Calculated properties

[DD-PBE0 on HSE06 geometries] BN [F-43m], vanadium dopant on a B site, 0 charge state, spin-1, nearly tetrahedral (Td): N↑ − N↓ summed over all B atoms = 0.13 electrons, N↑ − N↓ summed over all N atoms = 0.08 electrons, N↑ − N↓ summed over all V atoms = 1.79 electrons